Computed values

r²SCAN+SOC run on Mg-Zn-Ga compound Mg14ZnGa (P-6m2), neutral H in an interstitial position (H_i), 48-atom supercell finished: density of states N(E) averaged over approximately EF ± 0.4 eV = 0.337 states/eV per atom
DFT-LDA run on Cr-Mn-Co compound CrMn2Co (P4/mmm), (110) surface plane, film thickness 8.1 Å (remark: doubtful) finished: work function Φ = 5.17 eV
r²SCAN+SOC run on W2Mo3 (I4/mmm), (110) surface, 6.7 Å film finished: density of states N(E) averaged over approximately EF ± 0.2 eV = 0.866 states/eV per atom
GGA-PBEsol run on AgBi2Se3Cl (P2_1/m), (010) surface plane, film thickness 6.1 Å finished: specific surface energy = 0.48 J/m^2
revTPSS run on Mg6Se2STe3 (P31m) finished: enthalpy of formation = -1.11 eV atom⁻¹
SevenNet-0 (machine-learned potential) run on AgCuTl2Cl6 (I4/mmm), (100) surface, 10.3 Å film finished: specific surface energy = 0.10 J/m^2
optB88-vdW run on Ti3Zn3N (Fd-3m), Hf substituting for Ti, 1 in 12 (remark: doubtful: it includes the strain energy of another functional's geometry) finished: substitution energy E_sub = 0.08 eV
r2SCAN meta-GGA run on Fe-Al compound Fe2Al (P-3m1), (0001) surface plane, film thickness 12.7 Å finished: net magnetic moment μ = 1.66 μB/atom
rMGGAC run on chromium sulfide CrS2 (R3m), two-dimensional (2D) nanosheet, thickness of 3 layers (remark: doubtful) finished: ionization potential (IP) = 5.88 eV
r2SCAN meta-GGA run on AlSCl, neutral Cl-on-S antisite in a sheet, 36-atom cell (remark: doubtful) finished: total magnetization of the cell = 0.500 μ_B, maximum spin magnetic moment on a single atom = 0.009 μ_B
r2SCAN meta-GGA run on ordered KTa0.5Nb0.5O3 (I4mm) finished: mean atomic volume = 12.9 Å³ per atom
r2SCAN meta-GGA run on Ti-Cr-Pd compound Ti4CrPd3 (P4/mmm), (110) surface plane, film thickness 8.3 Å (remark: doubtful) finished: specific surface energy = 1.71 J/m^2
r2SCAN meta-GGA run on copper molybdenum telluride Cu2MoTe4 (I-4), neutral Te vacancy defect (Vac_Te), 35-atom cell, μi = μi(pure element) (remark: doubtful: it includes the strain energy of another functional's geometry) finished: E_f = 2.68 eV
r2SCAN meta-GGA run on ordered NbMo1.5W0.5CrN2 (I4mm) (remark: doubtful) finished: mean atomic volume = 12.0 Å³ per atom
r2SCAN meta-GGA run on Ba2SrY3Ag3In3 (Imm2) (remark: doubtful: it includes the strain energy of another functional's geometry) finished: energy of mixing ΔE_mix (reference states: SrYAgIn and BaYAgIn, both in space group F-43m) = 3.194 meV/atom
GGA-PBEsol run on Fe-Ni compound Fe7Ni2 (P-3m1) finished: transverse wave speed cT in a polycrystalline solid = 3.090 km s⁻¹, Debye temperature from elastic wave velocities = 461.7 K